## hcp Ru(0001) electrode, then 15 atomic planes of rock-salt TiN in (111) orientation terminated by N, then another hcp Ru(0001) electrode, bottom/middle/top, surface cell ratio 9:7:9, ε<sub>max</sub> = 1.6%, in-plane rotation of close-packed rows between adjacent crystals 19° (lower interface), 19° (upper interface)
r²SCAN results
remark: an idealized interface
bottom Ru net Bader charge per unit interface area: 4.6 e/nm²
total Bader net charge of the TiN divided by cross-sectional area: -9.1 e/nm²
Bader charge transfer per unit area, top Ru (positive when this Ru donates electrons): 4.6 e/nm²

## hcp Ru(0001) / one sheet of 2H-TaS2 / hcp Ru(0001) junction, stacking order bottom→top, 13:9:13 surface-cell matching, strains up to 1.3%, each layer's close-packed direction rotated by 14°, then 14°, relative to the one beneath, sheet aligned by its zigzag rows
r2SCAN+rVV10 results
remark: an idealized interface
bottom Ru net Bader charge per unit interface area: 2.2 e/nm²
net Bader charge per area of the 2H-TaS2: -4.4 e/nm²
Bader charge transfer per unit area, top Ru (positive when this Ru donates electrons): 2.2 e/nm²

## hcp Ru(0001) electrode, then 15 atomic planes of rock-salt TaN in (111) orientation terminated by Ta, then another hcp Ru(0001) electrode, bottom/middle/top, surface cell ratio 4:3:4, ε<sub>max</sub> = 0.3%, in-plane rotation of close-packed rows between adjacent crystals 30° (lower interface), 30° (upper interface)
r²SCAN results
remark: an idealized interface; a lower structure may exist
bottom Ru net Bader charge per unit interface area: -5.9 e/nm²
total Bader net charge of the TaN divided by cross-sectional area: 11.7 e/nm²
Bader charge transfer per unit area, top Ru (positive when this Ru donates electrons): -5.8 e/nm²

## the hcp Ru(0001) / 3 atomic planes of Ta-terminated rock-salt TaN(111) / fcc Rh(111) junction, listed from the bottom up, matched at 4:3:4 surface cells, strained by up to 0.3%, each crystal's close-packed rows turned from the last one's by 30° then 30°
r²SCAN results
remark: an idealized interface
bottom Ru net Bader charge per unit interface area: -5.9 e/nm²
total Bader net charge of the TaN divided by cross-sectional area: 12.8 e/nm²
Bader charge transfer per unit area, top Rh (positive when this Rh donates electrons): -6.9 e/nm²

## hcp Ru(0001) / C11b MoSi2(110) junction, bottom → top, 3:1 surface cells, ε<sub>max</sub> = 1.9%, close-packed rows ∥
r²SCAN results
remark: an idealized interface
bottom Ru net Bader charge per unit interface area: -3.6 e/nm²
Bader net charge per unit area, upper MoSi<sub>2</sub>: 3.6 e/nm²

## hcp Ru(0001) – CsCl-type NiAl(110) heterointerface, bottom → top, 13:7 surface cells, ε<sub>max</sub> = 1.1%, close-packed rows ∥
r²SCAN results
remark: an idealized interface
bottom Ru net Bader charge per unit interface area: -5.1 e/nm²
Bader net charge per unit area, upper NiAl: 5.1 e/nm²

## hcp Ru(0001) / L12 Al3Li(111) junction, bottom → top, 4:1 surface cells, ε<sub>max</sub> = 2.3%, close-packed rows ∥
r²SCAN results
remark: an idealized interface
bottom Ru net Bader charge per unit interface area: -13.9 e/nm²
Bader net charge per unit area, upper Al<sub>3</sub>Li: 13.9 e/nm²

## the hcp Ru(0001) / 4 atomic planes of bcc Ta(110) / CsCl-type NiAl(110) junction, listed from the bottom up, matched at 15:12:8 surface cells, strained by up to 2.5%, each crystal's close-packed rows turned from the last one's by 4° then 4°
r²SCAN results
remark: an idealized interface
bottom Ru net Bader charge per unit interface area: -5.2 e/nm²
Bader net charge per nm² of interface, Ta: 7.4 e/nm²
Bader net charge per unit area, upper NiAl: -2.2 e/nm²

## hcp Ru(0001) / D022 Al3Nb(112) junction, bottom-to-top order, 13:3 surface-cell match, maximum strain 2%, 21° twist between close-packed rows of successive crystals
r²SCAN results
remark: an idealized interface
bottom Ru net Bader charge per unit interface area: -8.2 e/nm²
Bader net charge per unit area, upper Al<sub>3</sub>Nb: 8.2 e/nm²

## hcp Ru(0001) – MnP-type NiSi(010) heterointerface, bottom-to-top order, 13:3 surface-cell match, maximum strain 2.8%, 3° twist between close-packed rows of successive crystals
r²SCAN results
remark: an idealized interface; a lower structure may exist
bottom Ru net Bader charge per unit interface area: -2.1 e/nm²
Bader net charge per unit area, upper NiSi: 2.1 e/nm²